First-principles data

Calculations on cubic Mg4 O13 S3 [P-43m, no. 215] with DFT-r2SCAN yield a volume per atom of 23.7 A^3/atom.
Calculations on MgTiSn [P4/nmm] (no spin) with DFT-r2SCAN yield a volume per atom of 21.6 A^3/atom.